DFT results

Si(100)-(2×1), with one F on each dimer atom, etch step (*Si)2(*SiF)SiF + H(g) → (*Si)(*SiF)SiHF + *Si• (H• breaking the Si-Si back bond), 1.18 nm² cell / r²SCAN+rVV10 (remark: this method missed its lab check on barriers; no saddle was found; semilocal DFT tends to lower or remove radicals' barriers) / activation barrier relative to the initial state 0.00 eV
SiO₂(101) surface (α-cristobalite) bearing 4.9 OH/nm² as single silanols, reaction O-H* + SiMe3(NMe2) + MeNH2 → O-SiMe3* + HNMe2 + MeNH2 (first ligand exchange), in-plane supercell area 1.63 nm² / rev-vdW-DF2//r²SCAN+rVV10 (remark: r2SCAN+rVV10 missed its lab check on barriers; a higher saddle may lie on the way; a lower path may exist) / Ea from the adsorbed state 1.11 eV / relative energy of the transition state (zero = separated reactants) -0.61 eV / reverse reaction barrier relative to the adsorbed product state 0.75 eV